- magnesium(101̄0) on strontium selenide (100): r²SCAN+rVV10 d_min (film–substrate) 2.70 Å, dipole potential step across the interface 0.907 eV
- SrNbO₃(101) on t-ZrO₂(001): r²SCAN+rVV10 d_min (film–substrate) 2.09 Å, dipole potential step across the interface -1.87 eV
- niobium diantimonide (201̄) on barium molybdate (101): r²SCAN+rVV10 d_min (film–substrate) 3.37 Å, dipole potential step across the interface 0.917 eV
- tantalum arsenide (103) on sodium yttrium sulfide (0001): r²SCAN+rVV10 d_min (film–substrate) 2.93 Å, dipole potential step across the interface 1.39 eV